Q: What does HSE06 (on a learned potential's structures, which DFT didn't relax again where its forces were small, with any size correction from that potential's own relaxations, and in HSE06's lattice) give for Mn2In2O7 (space group Fd-3m) (remark: here with no correction for the supercell's size)?
A: The O vacancy migration barrier for 3D diffusion (HSE06) is 0.82 eV.

Task: estimate the DFT-r2SCAN result for Mg2GaAsN4 (space group Pmn21, No. 31).
Answer: conduction-band effective mass 0.25 m_e

Task: estimate the DFT-r2SCAN result for Ni13Zn3 (space group Amm2, No. 38).
Answer: ΔH_f -0.07 eV per atom

Task: estimate the DFT-r2SCAN result for Ca2PCl (space group R-3m, No. 166).
Answer: crystal density 2.40 g/cc and cohesive energy E_c 4.15 eV per atom